Computed values

KTlZn2P2 (P-3m1)
functional: DFT-HSE06
ΔH_f: -0.31 eV/atom

La3Ru2Ga3 (C2/m)
functional: DFT-r2SCAN
ΔH_f: -0.57 eV/atom

Au2AgSn4 (R-3m)
functional: DFT-PBEsol
ΔH_f: -0.14 eV/atom

CClN (Pmmn)
functional: rVV10
ΔH_f: 0.22 eV/atom

RuNi3Cu2 (P3m1)
functional: BLYP
remark: doubtful: it includes the strain energy of another functional's geometry
ΔH_f: 0.16 eV/atom

PbBe3S3Se (Pmm2)
functional: mBEEF
ΔH_f: -0.78 eV/atom

C6H10ClNPbS2 (P-1)
functional: DFT (LDA)
remark: doubtful: it includes the strain energy of another functional's geometry
ΔH_f: -0.28 eV/atom

SrAlBi2 (P4/mmm)
functional: DFT-r2SCAN
ΔH_f: -0.29 eV/atom

MgLiCuSnSTe3 (P1)
functional: rSCAN
remark: doubtful: it includes the strain energy of another functional's geometry
ΔH_f: -0.67 eV/atom

Cu4NiAl5 (P4/mmm)
functional: AM05
ΔH_f: -0.29 eV/atom

LaAu (Pm-3m)
functional: DFT-r2SCAN
ΔH_f: -0.86 eV/atom

Sc5SnSe4 (I4/m)
functional: TPSS
remark: doubtful: it includes the strain energy of another functional's geometry
ΔH_f: -1.49 eV/atom

FeRu3 (I4/mmm)
functional: DFT-PBEsol
remark: not the ground state
ΔH_f: 0.14 eV/atom

NbPd (P4/nmm)
functional: DFT-PBEsol
ΔH_f: -0.29 eV/atom

SmSF (R-3m)
functional: DFT-PBEsol
ΔH_f: -2.65 eV/atom

Y4As3P (Pm-3m)
functional: PET-OMat-S (machine-learned potential)
ΔH_f: -1.58 eV/atom